## Sn₃Ge₃N₈ (space group C2, monoclinic), uniaxial strain ε = +0.5% along [100]
DFT-r2SCAN results
E_strain: 0.118 meV atom⁻¹
stress along the uniaxial loading direction (positive for tension): 0.893 GPa